Calculated properties

Task: estimate the DFT-r2SCAN result for the nitrogen-silicon pair (NP–SiGa) in gallium phosphide (GaP) (most stable configuration of each charge state) (remark: not checked against measurements).
Answer: relaxation volume in charge state 0 -23.2 Å³, strain derivative of the formation energy in charge state 0 under tensile biaxial strain in the (001) plane 146 meV/%, rate of change of the formation energy with uniaxial-stress tensile strain along [110], q = 0, lowest value over orientations 71 meV/% and strain derivative of the defect formation energy for uniaxial stress along [110] (tensile strain positive), charge state 0, maximum over defect orientations 72 meV/%

Task: estimate the DFT-r2SCAN result for the nitrogen-hydrogen pair (N_O–Hᵢ) in magnesium oxide (MgO) (charge +1, Cs but nearly C3v symmetry, local vibrational mode: the 3rd highest of 3, a bend or wag of H across its bond to N).
Answer: KE(defect H)/KE(mode) 0.93, kinetic energy fraction of the mode localized on the larger contributor of the 2 Mg neighbors at 1.92 Å from the defect H 0.03, squared amplitude of the normalised mass-weighted eigenvector on a Mg atom 1.92 Å from the defect H, smaller of 2 such values 0.03 and angle between ⟨110⟩ and the displacement of the defect H atom 0 °

Task: estimate the r2SCAN+rVV10 result for the band of the rock of CH3 bonded to N (mixed with the antisymmetric N-C stretch of CH3 bonded to N; bend of OH bonded to Si; the 2nd highest in wavenumber of 3 such; 10 modes per cell) at the reacting site after the step O-SiMe3* + Sn(NMe2)4 → O-Sn(NMe2)3* + SiMe3(NMe2) (earlier: SiMe3(NMe2) binds at O-H and loses NMe2 as HNMe2) on (101)-oriented alpha-cristobalite SiO₂ with 4.9 Q3 Si-OH surface sites per nm² (in-plane cell area of 1.6 nm²) (remark: such values missed their lab check in r2SCAN+rVV10; the product may have lower forms).
Answer: intensity-weighted mean harmonic frequency 1115 cm⁻¹ and vibrational wavenumber in the harmonic approximation with hydrogen exchanged for deuterium 867 cm⁻¹

Q: What does DFT-r2SCAN give for the carbon-strontium pair (CO–SrHf) in monoclinic hafnium oxide (most stable configuration of each charge state) (remark: not checked against measurements)?
A: The lowest principal value of the defect elastic dipole, q = -2, Fermi energy at the valence-band maximum (expansion positive) is 18.9 eV, the median eigenvalue of Pij for q = -2 and EF = Ev (positive = lattice expansion) is 21.5 eV and the maximum eigenvalue of the elastic dipole tensor Pij for q = -2 and EF = E_VBM (positive = expansive) is 32.5 eV.

Task: estimate the DFT-r2SCAN result for diffusion of the pair of substitutional W and a vacancy on Al sites along the Σ3 (112)[1-10] symmetric tilt grain boundary in L12 Al3Sc (remark: not checked against measurements).
Answer: migration energy barrier in the [1-10] direction 2.62 eV, migration energy barrier in the [11-1] direction 2.84 eV, lowest-direction migration energy relative to bulk 0.28 eV and migration barrier in the easiest direction minus the bulk's, plus the segregation energy -1.07 eV

Task: estimate the DD-r2SCAN result for the silver-vacancy pair (AgZn–VO) in zinc oxide (ZnO) (most stable configuration of each charge state) (remark: not checked against measurements).
Answer: lowest principal value of the defect elastic dipole, q = +1, Fermi energy at the valence-band maximum (expansion positive) 10.0 eV, median eigenvalue of Pij for q = +1 and EF = Ev (positive = lattice expansion) 11.9 eV and maximum eigenvalue of the elastic dipole tensor Pij for q = +1 and EF = E_VBM (positive = expansive) 12.6 eV

Task: estimate the HSE06 on r2SCAN geometries result for an In atom (bonded to 5 O; to 6 O without the defect; 1.86 Å from the defect) at an O vacancy with one H 3.4 Å away (charge -1; as H on metal; the missing O was bonded to 3 In and 1 Zn; the metals nearest to the vacant site are Zn at 1.6 Å, In at 1.9 Å, In at 1.9 Å, In at 2.8 Å and In at 3.4 Å) in amorphous In-Zn oxide (In:Zn = 1:1) (remark: such values missed their lab check, which had only other elements; a learned potential made the glass; it may ionize in a larger cell; metals trap two of the electrons, and in HSE06 such forms are almost never as stable as charge +1).
Answer: C_Q (e²qQ/h) of ¹¹⁵In -168 MHz

Q: What does r2SCAN ΔSCF on r2SCAN+rVV10 geometries give for a C atom (in C8H19N2Ta; bonded to N and 3 C) of the adsorbed product of the step O-H* + O-Ta(NtBu)(NEt2)2* → (O)2Ta(NtBu)(NEt2)* + HNEt2 (earlier: Ta(NtBu)(NEt2)3 binds at O-H and loses NEt2 as HNEt2) on amorphous InGaZnO4 with 6.9 OH per nm² (coverage 0.86 per nm²) (remark: not checked against measurements; one small patch, and a learned potential made the glass; the surface is metastable, as it has a lower form; the product may have lower forms)?
A: The core-level C 1s binding-energy shift (relative to C bonded to N and 3 C in gaseous Ta(NtBu)(NEt2)3) is -0.77 eV, the initial-state part of the C 1s shift (relative to C bonded to N and 3 C in gaseous Ta(NtBu)(NEt2)3) is -0.08 eV and the final-state (screening) part of the C 1s shift (relative to C bonded to N and 3 C in gaseous Ta(NtBu)(NEt2)3) is -0.69 eV.

Task: estimate the r2SCAN+rVV10 on rev-vdW-DF2 geometries result for an ordered monolayer of the thiol C18H38S (R-SH → RS* + ½ H2, R = octadecyl) on bare Cu(110) (4.46 molecules per nm², 2 per cell) (remark: not checked against measurements).
Answer: bare-substrate work function 4.55 eV

Q: What does r2SCAN+rVV10 give for a gain peak (mostly the symmetric C-H stretch of CH2 bonded to N and Ru) in the infrared difference spectrum (after less before, reacting groups only, field normal to the surface, 20 cm-1 line width) of the step NMe2* → MeN=CH2* + H* (earlier: NMe2 is adsorbed alone) on clean Ru(0001) (in-plane cell area of 1.0 nm²) (remark: such values missed their lab check in r2SCAN+rVV10; the product may have lower forms)?
A: The harmonic frequency is 2935 cm⁻¹.

Task: estimate the binary-encounter-Bethe (BEB) theory on G0W0 levels//ωB97X-D3(BJ) result for gaseous YOF (name: fluorooxoyttrium) (remark: not checked against measurements).
Answer: total electron ionization cross section at 70 eV 8.44 Å², total electron ionization cross section at 100 eV 8.47 Å², total electron ionization cross section at 200 eV 7.11 Å², total electron ionization cross section at 500 eV 4.39 Å² and total electron ionization cross section at 1000 eV 2.71 Å²

Task: estimate the ωB97M-V//ωB97X-D3(BJ) result for the gas-phase ligand-exchange reaction SiH₂I₂ + In(CH₃)₃ → SiHI₂CH₃ + InH(CH₃)₂ (remark: not checked against measurements; part of the path wasn't followed, so the barrier may be higher).
Answer: singlet TS enthalpy at 298 K with respect to the isolated reactants 73.6 kJ mol⁻¹